We ran DD-PBE0 on HSE06 geometries on interstitial H next to interstitial H in MgO [Fm-3m] (charge +1, spin 1/2, about D2h symmetry, nucleus: O with 1 H at 1.11 Å and 4 Mg at 2.02 to 2.14 Å, with the most spin, mean of 2 alike) (remark: this charge is never the stable one) and found that its isotropic part of the ¹⁷O hyperfine tensor is -196 MHz, its ¹⁷O axial hyperfine parameter b with A∥ = a + 2b is -39.5 MHz, its oxygen-17 quadrupole coupling constant (QCC) is -5.33 MHz and its atomic spin population (Voronoi partitioning) is 0.227 electrons. We ran PBE0-D3(BJ) on gaseous Fe(nacnac)2 (nacnac: N,N'-dimethyl-2,4-pentanediiminato) (remark: a ground state's spin is unsure) and found that its μ is 0.00 D, its E_HOMO is -4.68 eV, its calculated HOMO-LUMO energy gap is 4.29 eV, its ZPVE is 1015.7 kJ/mol, its standard-state entropy at 298 K is 672 J/(mol K) and its harmonic wavenumber of the most intense infrared absorption is 1540 cm-1.